{"compound": "Co3Zn", "space_group": "P-6m2", "system": "(11-20) surface, 7.5 Å film", "method": "HSE12s", "remark": "doubtful: it includes the strain energy of another functional's geometry", "surface formation energy [J m-2]": 0.92}
{"compound": "Pt3Pd2Zn4", "space_group": "P-3m1, no. 164", "system": "(10-11) facet, 10.1-Å-thick slab", "method": "BLYP", "remark": "doubtful: it includes the strain energy of another functional's geometry", "surface formation energy [J m-2]": 1.07}